r²SCAN+rVV10 predicts that C₁₆H₁₂FNO₅S (No. 2) has a field gradient Vzz (N) of -8.23 ×10²¹ V/m², a field gradient's asymmetry (N) of 0.14, a quadrupole coupling size (N) of 4.07 MHz, a highest NQR line (N) of 3.19 MHz, a field gradient Vzz (S) of 9.56 ×10²¹ V/m² and a field gradient's asymmetry (S) of 0.17.
r²SCAN+rVV10 gives C₁₄H₁₂Cl₂OS (No. 1) an electron effective mass of 21.00 electron masses.
r2SCAN gives Sn₄Ag (No. 125) a calculated band gap with spin-orbit coupling of 0.00 eV.
r²SCAN+U predicts that ZnFeTiP₃O₁₂ (No. 161) has a formation energy of -2.5 eV per atom.